Computed values

Mg2SnSiP4 in I-4 | r2SCAN | band gap's slope at 300 K (by vibrations at a fixed lattice): -0.44 meV/K | band gap's zero point shift (by vibrations at a fixed lattice): -92 meV | band gap's shift at 300 K (by vibrations at a fixed lattice): -179 meV